## Al2In4N3As3 in P3m1, no. 156
mBEEF results
mean atomic volume: 19.7 Å^3/atom

## Ga2NAs in R3m, no. 160, (0001) biaxial strain, ε = +0.8%
LDA results
mean atomic volume: 16.6 Å^3/atom